Formula	Space group	System	Theory	Remark	Ballistic electrical conductance per unit transverse length [G₀/nm]	Ballistic Landauer conductance per cross-sectional area G/A [×10¹⁵ S/m²]	Ballistic conductance per unit area relative to bulk	Conductivity ratio σ/σ_bulk assuming equal, constant relaxation times
Si2 Ti1	Cmcm, orthorhombic	free-standing (010) slab, 2.25 nm thick,, [001] transport at 300 K, 16 atomic layers, two Si-terminated surfaces with an as-cut outer Si–Ti interlayer distance of 1.99 Å	RPBE on rescaled r2SCAN geometries	not checked against measurements	13.5	0.458	1.25	1.16
N1 Ta1	Fm-3m, cubic	free-standing (100) slab, 0.44 nm thick,, 2-atomic-layer film with current flowing along [001] at 300 K	RPBE on rescaled r2SCAN geometries	not checked against measurements	8.77	1.53	1.05	0.874